{"formula": "a-In–Ga–Zn–O with cation ratio In:Ga:Zn = 2:1:3", "case": "Zn atom (bonded to 5 O; to 4 O without the defect; 2.41 Å from the defect) at interstitial H (charge +1; as a hydroxyl; nearest metals Ga at 2.2 Å, Zn at 2.4 Å, Zn at 2.6 Å, Ga at 2.9 Å and In at 2.9 Å)", "xc": "HSE06 on r2SCAN geometries", "remark": "such values missed their lab check; a learned potential made the glass", "C_Q (e²qQ/h) of ⁶⁷Zn [MHz]": -29.3}
{"formula": "hydroxylated monoclinic HfO2 (-111) with terminal and bridging OH densities of 2.3 and 2.3 nm⁻² respectively", "case": "reaction O-H* + TiF4 → O-TiF3* + HF (first ligand exchange), 1.31 nm² supercell", "xc": "r2SCAN+rVV10", "remark": "this method missed its lab check on barriers", "intrinsic activation energy (adsorbed state to transition state) [eV]": 0.99, "ΔE‡ relative to separated reactants [eV]": -2.06, "reverse activation energy relative to the adsorbed products [eV]": 0.56, "effective activation barrier E_eff (maximum height of any state above any preceding state, desorption included) [eV]": 1.13}
{"formula": "substitutional In on the Nb site in amorphous Ni60Nb40", "case": "averaged over sites", "xc": "DFT-r2SCAN", "remark": "a learned potential made the glass", "Bader charge on the In atom [e]": 0.11, "volume enclosed by the zero-flux surfaces around In [Å^3]": 17.3, "In magnetic moment [Bohr magnetons]": 0, "distance from In to its nearest neighbor [Å]": 2.64}
{"formula": "β-Si3N4(0001) with 6.0 NH2 and 6.0 NH per nm²", "case": "reaction N-SiH2(NEt2)* + NH2 → N-SiH(NH2)(NEt2)* + H (ligand's substitution by a radical; following N-H* + SiH2(NEt2)2 → N-SiH2(NEt2)* + HNEt2; the grafted Si is bonded to one NH of the surface), 1.50 nm² cell", "xc": "transition-state theory on HSE06-D3(BJ)//r2SCAN+rVV10 with a ωB97M-V cluster correction", "remark": "not checked against measurements; a barrierless path may exist; a higher saddle may lie on the way; a lower path may exist", "log₁₀ of the rate of crossing the barrier from the gas, per free site, in s⁻¹, at p = 1 Torr and T = 100 °C": -0.4, "log₁₀ of the rate of crossing the barrier from the gas, per free site, in s⁻¹, at p = 1 Torr and T = 200 °C": 0.2, "log₁₀ of the rate of crossing the barrier from the gas, per free site, in s⁻¹, at p = 1 Torr and T = 300 °C": 0.6, "log₁₀ of the rate of crossing the barrier from the gas, per free site, in s⁻¹, at p = 1 Torr and T = 400 °C": 0.9}
{"formula": "(CH3)2NNH2* → N(CH3)2* + NH2* on CO-precovered Mo(110) (10.7 CO/nm²)", "case": "surface cell area 1.12 nm²", "xc": "r2SCAN+rVV10//rev-vdW-DF2", "remark": "the same calculation in rev-vdW-DF2 missed its lab check on clean surfaces' barriers; any barrier to entering the layer is left out", "apparent activation barrier, referenced to the gas-phase reactant [eV]": -0.52}
{"formula": "B-Nb2O5", "sg": "C2/c", "case": "Hf on Nb's site", "xc": "r2SCAN with HSE06 band edges", "remark": "spin-orbit coupling matters here, and is left out; less sure for a partly filled d or f shell; the host's gap is unsure; this method missed its lab check", "E(+/−) - E_VBM [eV]": 1.09, "E_CBM - E(+/−) [eV]": 2.97}
{"formula": "thermal ALD of CoSi2 on Si-terminated CoSi2(111) using Co(acac)3 followed by SiH3N(CH3)2", "case": "doses: 10 Pa for 2 s then 100 Pa for 10 s, with 5 s purges, acac: acetylacetonate", "xc": "a mean-field microkinetic model on optB88-vdW//rev-vdW-DF2 (worse than guessing on published processes)", "remark": "this model missed its lab check; growth from the precursor alone may be false; the model has no sink for the precursor's carbon, so any that stays limits growth; no growth of CoSi2, with solid SiO2 favoured; that may be false, as this functional puts deposition too far uphill", "net Co loading per cycle at T = 400 °C [atoms/nm²]": 0.0064, "net Si loading per cycle at T = 400 °C [atoms/nm²]": 0.013}
{"formula": "aqueous Si-Cl hydrolysis on post-halogen-etch Si (Si(SiH3)3-Cl cluster) with H3O⁺ as the acid", "case": "1 extra explicit H2O, 1 M etchant, direct path, no adduct", "xc": "ωB97M-V/SMD//B3LYP-D4", "remark": "this method missed its lab check; a structure keeps a stray imaginary mode; with so few waters the separated reactants lie too high, so the etchant seems too reactive", "electronic energy ΔE of the product complex referenced to the free reactants [kJ/mol]": 33.2}